Calculated properties

* CePdSb2 in P4/nmm, neutral Pd vacancy defect, vs. pure elements, 32 atoms/cell: SCAN (remark: doubtful: it includes the strain energy of another functional's geometry) defect formation energy 0.97 eV
* Zn3In2Ge3N8 in Pm, neutral N vacancy defect (site 2 of 8), vs. pure elements, 32 atoms/cell: r²SCAN+D3(BJ)-ATM (remark: doubtful: it includes the strain energy of another functional's geometry) defect formation energy 3.11 eV
* Cd6S5Se in P-4m2, Hg substituting for Cd (site 1 of 3), 1/12 substitution: SevenNet-0 (machine-learned potential) substitution energy 1.06 eV
* BaMgPt2Zn in I-4m2, Ir substituting for Pt, 1/10 substitution: HSE03 density of states within about 0.4 eV of the Fermi level 0.306 states/eV per atom
* MgScPdNi in F-43m, neutral Sc-on-Mg antisite defect, 32 atoms per supercell: AM05 density of states within about 0.4 eV of the Fermi level 0.625 states/eV per atom
* orthorhombic RuB2, Si substituting for Ru, 25% Si doping: HSE12 density of states within about 0.4 eV of the Fermi level 0.212 states/eV per atom
* PdGa3Sn in P21/m: r2SCAN energy of formation -0.18 eV per atom
* CaO2 in Pna21, (100) surface, 3.5 Å film: r2SCAN ionization potential 5.55 eV
* Ta5MoN6 in P-6, P substituting for N, 5.56% P: HISS density of states within about 0.4 eV of the Fermi level 0.192 states/eV per atom
* (11-20) ordered Mg0.4Zn0.6Se0.8Te0.2 surface in R3m, slab thickness = 6.2 Å: SOGGA electron affinity 3.61 eV
* Pd3Zn2Al2 in R-3m, (0001) surface, 20.4 Å film: r²SCAN+rVV10 work function 4.42 eV
* HfZr2NbN4 in I-4m2, neutral Nb-on-Zr antisite defect (site 1 of 2), vs. pure elements, 32 atoms/cell: rMS-RPBEl (remark: doubtful: it includes the strain energy of another functional's geometry) defect formation energy 1.48 eV